DFT results

| Crystal | Space group | Case | Method | Workfunction [eV] |
|---|---|---|---|---|
| D022-Ga<sub>3</sub>Ti | - | (110) slab | r2SCAN | 4.23 |
| TmPd2Sn | Fm-3m | (111) surface | r2SCAN | 4.56 |
| K<sub>5</sub>O | Pmmn | (012) slab | r2SCAN | 2.31 |
| ordered ScSe<sub>0.75</sub>S<sub>0.25</sub> | P-3m1 | (10-10) slab | r2SCAN | 3.24 |
| NaSn4As3 | R-3m | (10-11) surface | r2SCAN | 4.15 |
| TlCoTe2 | P-3m1 | (0001) surface | r2SCAN | 3.16 |
| AgPt<sub>2</sub> | P-3m1 | (0001) slab | r²SCAN+rVV10 | 5.93 |
| ORa<sub>3</sub>Sn | Pm-3m | (211) slab | r²SCAN+rVV10 | 2.15 |
| CPrSi<sub>2</sub>W<sub>2</sub> | P4/mmm | (001) slab | r2SCAN | 2.86 |
| C<sub>2</sub>MgW | R-3m | (10-14) slab | r2SCAN | 4.12 |
| L10 MnIr | P4/mmm | (110) surface | r2SCAN | 4.77 |
| Nb<sub>9</sub>Zr | P4/m | (312) slab | r2SCAN | 3.74 |
| Pd2Pt | C2/m | (010) surface | r²SCAN+rVV10 | 5.08 |
| ErGa<sub>3</sub> | Pm-3m | (221) slab | r2SCAN | 3.85 |
| VNiPt2 | Pmmn | (011) surface, no spin | r2SCAN | 4.35 |
| Cu2ZnS6 | Pnnm | (102) surface | r²SCAN+rVV10 | 5.31 |
| SrZn2Sb2 | P4/nmm | (101) surface | r²SCAN+rVV10 | 3.12 |
| Co<sub>2</sub>MnScSi<sub>2</sub> | P2<sub>1</sub>/m | (101) slab | r2SCAN | 3.71 |
| YCoN | P42/mmc | (102) surface | r2SCAN | 3.48 |
| HfOZr | P2<sub>1</sub>/c | (102) slab | r2SCAN | 3.80 |
| MgBeBN | P63/mmc | (10-12) surface | r2SCAN | 3.25 |
| ordered PtHg<sub>0.25</sub>Zn<sub>0.75</sub> | Pmmm | (100) slab | r2SCAN | 4.42 |
| Zr3S4 | Cmmm | (111) surface | r2SCAN | 3.84 |
| Ta<sub>3</sub>Tc | P4/nmm | (118) slab | r2SCAN | 3.82 |
| Si<sub>6</sub>TaW<sub>2</sub> | I4/mmm | (112) slab | r2SCAN | 4.17 |
| CsAu2Zn2(001) surface | I4/mmm, no. 139 | - | r2SCAN | 1.63 |
| PtW | Pmma | (100) slab | r2SCAN | 5.28 |
| ordered Hf<sub>1.5</sub>Ti<sub>0.5</sub>Ni | Fd-3m | (111) slab, NM calculation | r2SCAN | 3.27 |
| K2HfReO6 | Fm-3m | (210) surface | r²SCAN+rVV10 | 3.21 |
| Ca<sub>2</sub>NNd<sub>2</sub>O<sub>3</sub> | R-3m | (01-18) slab | r2SCAN | 2.00 |
| Y2Cu3Zn14 | R-3m | (10-11) surface | r2SCAN | 4.00 |
| AlN<sub>2</sub>Zr<sub>3</sub> | P6<sub>3</sub>/mmc | (10-10) slab | r2SCAN | 3.34 |